harmonic transition-state theory on rev-vdW-DF2 gives the surface reaction Zn(C2H5)2(ads) + MoOF4(ads) → Zn(C2H5)2F(ads) + MoOF3(ads) on Mo(110) (remark: this method missed its lab check on barriers; a bond is so stretched that an adsorbate may be little more than its pieces; the barrier may be too low, as DFT didn't follow the whole path) a log10 of the reverse reaction rate per site in s⁻¹ at unit coverages and 300 °C of 6.6. harmonic transition-state theory on rev-vdW-DF2 predicts that the reaction SiFI* → SiF* + I* on Ni-terminated δ-Ni2Si(100) (axes b < a < c) (remark: this method missed its lab check on barriers; the saddle is mainly another motion than the bond's breaking) has a log10 of the reverse reaction rate per site in s⁻¹ at unit coverages and 300 °C of 8.2. harmonic transition-state theory on optB88-vdW//rev-vdW-DF2 gives AlF2I* → AlF2* + I* on Al/Ir-terminated IrAl(110) (remark: the same calculation in rev-vdW-DF2 missed its lab check on barriers; DFT didn't follow the whole path) a log10 of the reverse reaction rate per site in s⁻¹ at unit coverages and 300 °C of 9.0 and a log₁₀ of the surface reaction probability per collision from the gas phase at 300 °C of 0.0. harmonic transition-state theory on r2SCAN+rVV10//rev-vdW-DF2 predicts that SiH3SiH2SiH2(ads) → SiH2SiH2(ads) + SiH3(ads) on Mo5Si3(110) with Si termination (remark: the same calculation in rev-vdW-DF2 missed its lab check on barriers) has a log10 of the reverse reaction rate per site in s⁻¹ at unit coverages and 300 °C of 0.3. harmonic transition-state theory on r2SCAN+rVV10//rev-vdW-DF2 gives the dissociation step *Si3H8 → *SiH3SiH2 + *SiH3 on the (110) facet of CoSi2 terminated by both Co and Si (remark: the same calculation in rev-vdW-DF2 missed its lab check on barriers; a bond is so stretched that an adsorbate may be little more than its pieces; a lower path, on which other bonds change too, may exist; it probably has a faster way to split; only an estimate, as no saddle converged; a reactant or product has no intact minimum) a log10 of the reverse reaction rate per site in s⁻¹ at unit coverages and 300 °C of -12.1. harmonic transition-state theory on rev-vdW-DF2 predicts that the conversion of NH3* + O* to NH2* + OH* on the Si-terminated (011) slab of RhSi in the MnP structure (unit cell with b < a < c) (remark: this method missed its lab check on barriers) has a log10 of the reverse reaction rate per site in s⁻¹ at unit coverages and 300 °C of 2.6. harmonic transition-state theory on optB88-vdW//rev-vdW-DF2 predicts that the reaction Al(dmap)I* → Al(dmap)* + I* on Al-terminated θ-CuAl2(001) (dmap: 1-dimethylamino-2-propoxide) (remark: the same calculation in rev-vdW-DF2 missed its lab check on barriers; a lower minimum than the products' lies just after the saddle) has a log10 of the reverse reaction rate per site in s⁻¹ at unit coverages and 300 °C of 12.6. harmonic transition-state theory on RPBE//rev-vdW-DF2 predicts that the elementary step SiH3N(C(CH3)(NCH3))(CH3)* → SiH2N(C(CH3)(NCH3))(CH3)* + H* on the (10-15) surface of ruthenium (remark: it probably has a faster way to split) has a log10 of the reverse reaction rate per site in s⁻¹ at unit coverages and 300 °C of 9.3 and a log₁₀ of the surface reaction probability per collision from the gas phase at 300 °C of 0.0. harmonic transition-state theory on optB88-vdW//rev-vdW-DF2 predicts that the reaction star-C4* → CCC* + C* on Co/Si-terminated CoSi(100) (star-C4: three bare carbon atoms around a fourth) (remark: the same calculation in rev-vdW-DF2 missed its lab check on barriers; the surface itself rearranges) has a log10 of the reverse reaction rate per site in s⁻¹ at unit coverages and 300 °C of 1.7. harmonic transition-state theory on optB88-vdW//rev-vdW-DF2 predicts that the dissociation of adsorbed HCOOH into adsorbed HCOO and H on Rh(111) with 1.9 preadsorbed Cp ligands per nm² (in-plane cell area 1.57 nm²) (remark: the same calculation in rev-vdW-DF2 missed its lab check on clean surfaces' barriers) has a log10 of the reverse reaction rate per site in s⁻¹ at unit coverages and 300 °C of 5.6. harmonic transition-state theory on rev-vdW-DF2 gives the reaction Ir(MeCp)(chd)* → Ir(cyclo[C(CH2)CHCHCHCH])(chd)* + H* on Ir(211) (chd: 1,3-cyclohexadiene) (remark: this method missed its lab check on barriers; a pose with a barely broken bond is lower) a log10 of the reverse reaction rate per site in s⁻¹ at unit coverages and 300 °C of -8.1. harmonic transition-state theory on RPBE//rev-vdW-DF2 predicts that Mo–Br bond scission in MoBr* to give Mo* and Br* on Si-terminated tetragonal MoSi2(112) in the presence of 12.1 preadsorbed O per nm² (in-plane cell area 1.24 nm²) (remark: the surface itself rearranges; the layer rearranges into a higher form than its reference, and a lower one may exist; an adsorbed atom has sunk below the surface; the layer has a lower arrangement that the search missed; may include a further rebuilding of the surface) has a log10 of the reverse reaction rate per site in s⁻¹ at unit coverages and 300 °C of 7.5.